{"formula": "orthorhombic K₆Cu₃MnTa₂Se₄S₈", "sg": "Fddd", "xc": "r²SCAN", "shear modulus G [GPa]": 11, "tensile modulus [GPa]": 27}
{"formula": "monoclinic terbium sesquibromide (Tb₂Br₃)", "sg": "C2/m", "xc": "r2SCAN+rVV10", "shear modulus G [GPa]": 18, "tensile modulus [GPa]": 44}
{"formula": "monoclinic In₂Ga₃AlAs₆", "sg": "P2₁", "xc": "r2SCAN+rVV10", "shear modulus G [GPa]": 39, "tensile modulus [GPa]": 99}
{"formula": "cubic VCoGa₂", "sg": "Fm3̄m", "xc": "r2SCAN+rVV10", "shear modulus G [GPa]": 74, "tensile modulus [GPa]": 193}
{"formula": "rhombohedral PbMg(BO₃)₂", "sg": "R3̄", "xc": "r²SCAN", "shear modulus G [GPa]": 75, "tensile modulus [GPa]": 191}
{"formula": "tetragonal MgNi₄As₂", "sg": "P4₂/mnm", "xc": "r²SCAN", "shear modulus G [GPa]": 43, "tensile modulus [GPa]": 119}
{"formula": "rhombohedral V₁₁S₂₁", "sg": "R3̄", "xc": "r²SCAN", "shear modulus G [GPa]": 28, "tensile modulus [GPa]": 67}
{"formula": "tetragonal NaHg₂InS₄", "sg": "I4̄2m", "xc": "r2SCAN+rVV10", "shear modulus G [GPa]": 10, "tensile modulus [GPa]": 29}
{"formula": "rhombohedral SrLa₂O₄", "sg": "R3̄m", "xc": "r2SCAN+rVV10", "shear modulus G [GPa]": 44, "tensile modulus [GPa]": 116}
{"formula": "BaCaSiO4", "sg": "P3", "xc": "r²SCAN", "shear modulus G [GPa]": 43, "tensile modulus [GPa]": 111}
{"formula": "Rh2O3(III)-type indium oxide", "xc": "r2SCAN+rVV10", "shear modulus G [GPa]": 73, "tensile modulus [GPa]": 192, "experimental value": "In2O3 (phase not stated): Young's modulus = 160.03 GPa (film, 298 K, crystallised by plasma bombardment at -800 V bias, on glass, 30 nm indentation depth, nanoindentation)"}
{"formula": "orthorhombic Al₈O₇Cl₈", "sg": "Pmm2", "xc": "r2SCAN+rVV10", "shear modulus G [GPa]": 34, "tensile modulus [GPa]": 82}
{"formula": "tetragonal BaRh₂Ge₂", "sg": "I4/mmm", "xc": "r²SCAN", "shear modulus G [GPa]": 43, "tensile modulus [GPa]": 108}
{"formula": "CsC8", "sg": "P6/mmm", "xc": "r2SCAN+rVV10", "shear modulus G [GPa]": 69, "tensile modulus [GPa]": 171}
{"formula": "hexagonal YCu₂", "sg": "P6/mmm", "xc": "r²SCAN", "shear modulus G [GPa]": 21, "tensile modulus [GPa]": 58}
{"formula": "K6Ir2O9", "sg": "Cmcm", "xc": "r²SCAN", "shear modulus G [GPa]": 12, "tensile modulus [GPa]": 32}